First-principles data

Within SevenNet-0 (machine-learned potential), ZrGeO4 in I-4m2 is found to have a B<sub>0</sub> of 163 GPa. In experiments on ZrGeO4 (I41/a), the bulk modulus is 238 GPa.